Calculated properties

Crystal; Space group; Theory; Result
monoclinic SrSbO3; P2_1/c, monoclinic; r2SCAN shifted to the HSE06 gap; "refractive index (589 nm, nearly ⊥ ab plane) 2.43; b-axis refractive index at 589 nm 2.45; index of refraction at 7° to the a-axis for a wavelength of 589 nm 2.46"
ZnIn2Sn; P4/mmm; r2SCAN; "Sn 5s orbital occupancy per atom 1.6; centroid of the occupied Sn 5s PDOS (EF = 0) -6.44 eV; Sn 5p orbital occupancy per atom 2.3; centroid of the occupied Sn 5p PDOS (EF = 0) -3.23 eV"
monoclinic RbBaAsSe4; P2_1/m, monoclinic; r2SCAN+rVV10; "energy above the convex hull 0.0 meV atom⁻¹; E_coh per atom 3.56 eV per atom; crystal density 4.49 g/cc"
hexagonal W2Te3Se; P-6m2, hexagonal; r2SCAN+rVV10 shifted to the HSE06 gap; "no(589 nm) 4.58; RI at 589 nm (along c) 3.75"
tetragonal Mg4HfPt15; P4/mmm, tetragonal; r2SCAN; "unscreened free-electron (Drude) plasma energy 4.77 eV; lowest principal unscreened plasma frequency 3.81 eV; energy of the lowest plasmon mode 21.06 eV; opaque-surface solar absorptance α_sol 35 %; T_vis of a 10 nm film 14 %; hyperbolic bandwidth 0.00 eV"
orthorhombic Ba3Pd2Ga9; Immm, orthorhombic; r2SCAN; "Ba 5d partial density of states at the Fermi level per eV per Ba atom 0.48; Pd 4d partial density of states at the Fermi level per eV per Pd atom 0.22; Ga 4s partial density of states at the Fermi level per eV per Ga atom 0.034; Ga 4p partial density of states at the Fermi level per eV per Ga atom 0.31"
monoclinic Li4BeO3; Cc, monoclinic; r2SCAN; "electron effective mass at 3° from the c axis 0.51 m_0; conduction-band effective mass along b 0.75 m_0; effective electron mass at 3° to the a* axis 0.79 m_0"
rhombohedral La3Mg2Al7; R-3m, rhombohedral; r2SCAN; "single-crystal elastic constant C11 132 GPa; single-crystal elastic constant C12 29.5 GPa; single-crystal elastic constant C13 35.2 GPa; single-crystal elastic constant C33 136 GPa; single-crystal elastic constant C44 53.3 GPa; single-crystal elastic constant C14 -2.2 GPa"
orthorhombic GaOF; Pmmn, orthorhombic; r2SCAN+rVV10; heat of formation -2.44 eV per atom
orthorhombic FrTlCuF6; Imma, orthorhombic; HSE06; highest Cu on-site moment magnitude within atom-centered spheres 0.83 μ_B
rhombohedral Mg13Ir3; R-3c, rhombohedral; r2SCAN; "wavelength at the reflectance minimum 660 nm; reflectivity at the dip 50 %"
BaLaCl5; C2/c; r2SCAN+rVV10; "hole effective mass at 7° from the a axis 0.99 m_0; valence-band hole effective mass at an angle of 7° to the reciprocal axis c* 1.9 m_0; effective mass of holes in the b direction 5.0 m_0"
tetragonal SrCaPbBr6; P4_2nm, tetragonal; r2SCAN+rVV10; "Pb 6s orbital occupancy per atom 2.0; occupied Pb 6s band center relative to the valence band maximum -6.11 eV; Pb 6p orbital occupancy per atom 1.3; Br 4p orbital occupancy per atom 5.7; occupied Br 4p band center relative to the valence band maximum -1.36 eV"
Sr2PdPtN2; Pmmm; HSE06; calculated fundamental gap including spin–orbit effects 0.00 eV
triclinic C6H8AgIN2; P-1, triclinic; r2SCAN+rVV10; "mean Bader atomic volume of silver 21.5 Å^3; mean Bader atomic volume of carbon 9.9 Å^3; mean Bader atomic volume of nitrogen 14.6 Å^3; mean Bader atomic volume of hydrogen 6.3 Å^3; mean Bader atomic volume of iodine 45.9 Å^3"
tetragonal C4H6AgN3; I-42d, tetragonal; r2SCAN+rVV10; "nearest-neighbour bond length d(C–H) 1.09 Å; nearest-neighbour bond length d(C–N) 1.33 Å; nearest-neighbour bond length d(Ag–N) 2.15 Å"
tetragonal MgZnGa6; P4/mmm, tetragonal; r2SCAN; "Zn 3d partial density of states at the Fermi level per eV per Zn atom 0.017; Ga 4s partial density of states at the Fermi level per eV per Ga atom 0.098; Ga 4p partial density of states at the Fermi level per eV per Ga atom 0.21"
Ta13Mo3; Amm2; r2SCAN; "imaginary part of the interband dielectric function at 0.5 eV 72; imaginary part of the interband dielectric function at 0.75 eV 33; imaginary part of the interband dielectric function at 1 eV 15; imaginary part of the interband dielectric function at 1.25 eV 12; imaginary part of the interband dielectric function at 1.5 eV 12; imaginary part of the interband dielectric function at 2 eV 15"
InGa4Bi; P6/mmm; r2SCAN; volume per atom 23.1 Å3/atom
tetragonal LaNi2P2; I4/mmm, tetragonal; r2SCAN; "magnitude of the Ni quadrupole coupling constant 6.66 MHz; highest zero-field quadrupole resonance frequency of the Ni nuclei 3.33 MHz; zz component of the P electric-field-gradient tensor in its principal axis system 3.55 ×10²¹ V/m²; quadrupole asymmetry parameter for phosphorus 0.00"
orthorhombic Ba3CaSe4; Cmmm, orthorhombic; r2SCAN+rVV10 shifted to the HSE06 gap; "direct optical absorption onset E_onset at 1 μm⁻¹ 2.97 eV; calculated onset energy in excess of the band gap Eg 0.24 eV; direct optical absorption onset E_onset at 10 μm⁻¹ 3.39 eV; coefficient of direct absorption for 589 nm light 0.00 per μm; maximum theoretical PV efficiency for a 0.5-micrometer-thick absorber (direct absorption only) 5.0 %"
tetragonal TiRuRh2; P4/mmm, tetragonal; r2SCAN; "imaginary part of the interband dielectric function at 3 eV 28; imaginary part of the interband dielectric function at 5 eV 7.7"
monoclinic InTa5S8; C2/m, monoclinic; r2SCAN; "Re(ε) at 633 nm 7.0; dielectric loss factor ε″ at 633 nm wavelength 12"
orthorhombic VW4O12; Fmmm, orthorhombic; r2SCAN+U; "shear modulus 119 GPa; Young's modulus E 289 GPa; ν 0.22; crystal density 7.83 g/cc; B 170 GPa; elastic anisotropy index Aᵁ 1.4"
monoclinic La5O4(SeO3)2Br3; C2/m, monoclinic; r2SCAN; "nearest-neighbour bond length d(Se–O) 1.68 Å; nearest-neighbour bond length d(La–O) 2.37 Å; nearest-neighbour bond length d(La–Br) 3.17 Å"
tetragonal Sr2Pt3AlGe4; P-4m2, tetragonal; r2SCAN; "plasma energy ħω_p 4.83 eV; square root of the mean-square Fermi velocity 7.12 ×10⁵ m/s; electrical resistivity times electron MFP 15.4 ×10⁻¹⁶ Ω m²; minimum plasma frequency 3.44 eV; maximum Drude plasma frequency 5.39 eV; resistivity–mean free path product along the best axis 12.6 ×10⁻¹⁶ Ω m²"
orthorhombic Ba2Ga6O11; Pnnm, orthorhombic; HSE06; "calculated direct band gap 4.61 eV; calculated fundamental gap including spin–orbit effects 4.54 eV"
tetragonal Ba5Mg4Ag4; I4/m, tetragonal; r2SCAN; "wavelength at the reflectance minimum 420 nm; reflectivity at the dip 54 %"
rhombohedral Ba8BiSb3At4; R-3m, rhombohedral; r2SCAN+rVV10; "energy above the convex hull 0.0 meV atom⁻¹; crystal density 5.57 g/cc; formation energy with SOC -1.498 eV per atom"
orthorhombic Sm2Al3Ge4; Cmce, orthorhombic; r2SCAN; "lightness (L*) 83; a* value -1; CIELAB b* 1; C*ab 1"
tetragonal ZrNiPdAl5; I4mm, tetragonal; r2SCAN; "shear modulus 87.0 GPa; Young's modulus E 213 GPa; ν 0.23; crystal density 5.36 g/cc; B 130 GPa; elastic anisotropy index Aᵁ 0.07"
triclinic C26H28O2S4; P-1, triclinic; r2SCAN+rVV10; "C 2p orbital occupancy per atom 2.8; occupied C 2p band center relative to the valence band maximum -5.59 eV; H 1s orbital occupancy per atom 0.7; occupied H 1s band center relative to the valence band maximum -5.87 eV; O 2p orbital occupancy per atom 4.5; occupied O 2p band center relative to the valence band maximum -4.72 eV"